{"formula": "Rh4Zn3Al", "sg": "P4/mmm", "xc": "r2SCAN", "volume per atom [Å³/atom]": 13}